Computed values

## Rb2NaVSe4 (Fddd)
r²SCAN+rVV10 results
electrons per atom (filled shells, Rb 4p): 6.0
band centre from the valence band top (filled shells, Rb 4p): -10.43 eV
electrons per atom (filled shells, V 3d): 3.7
band centre from the valence band top (filled shells, V 3d): -1.99 eV
electrons per atom (filled shells, Se 4p): 4.8
band centre from the valence band top (filled shells, Se 4p): -1.55 eV

## Bi₆AtO₁₂ (#148)
HSE06 hybrid DFT results
computed least direct gap: 1.20 eV
computed band gap with spin-orbit coupling: 0.91 eV